amorphous multicomponent oxide with In, Ga and Zn cations in a mole ratio of 1:1:4, In atom (bonded to 5 O at 2.05 to 2.24 Å), pristine structure from quench run 1; HSE06 on r2SCAN geometries (remark: such values missed their lab check, which had only other elements; a learned potential made the glass); quadrupole coupling C_Q of ¹¹⁵In: 347 MHz
NaCl-type MgO–BeO superlattice with (001) orientation, 2/2 cation-plane stacking, stress-free, P4/nmm, pseudocubic a ≤ b; PBEsol on r2SCAN+rVV10 geometries (remark: not checked against measurements; the rock-salt cell is probably only metastable; the structure is a saddle, not a minimum); mean Born effective charge of Mg along a: 1.91 e; mean Born effective charge of Mg along b: 1.91 e; mean Born effective charge of Mg along c: 1.97 e; mean Born effective charge of Be along a: 2.32 e; mean Born effective charge of Be along b: 2.32 e; mean Born effective charge of Be along c: 2.18 e
the reaction Al(CH3)2ClI* + TiI3* → Ti(CH3)I3* + Al(CH3)ClI* on Al-terminated Al3Ti(110); RPBE//rev-vdW-DF2 (remark: only an estimate, as no saddle converged); activation barrier from the separately adsorbed reactants: 1.15 eV
CBr2⁺ + Cl dissociation pathway of isolated CClBr2⁺; ωB97M-V//ωB97X-D3(BJ) (remark: not checked against measurements); dissociation energy at 0 K: 3.93 eV